Simulation summary

SevenNet-l3i5 (machine-learned potential) gives Sr2ZnO2Cl2 (I4/mmm) a bulk modulus of 54 GPa.
DFT-PBEsol predicts that MgPb4S5 (Immm) has a bulk modulus of 61 GPa.